[r²SCAN] rhombohedral As2 In5 N1 P2 (R3m, no. 160), -2.4% (0001) biaxial strain, out-of-plane dimension fixed: frequency of the lowest Γ-point optical mode (negative values denote imaginary frequencies) = 30.35 1/cm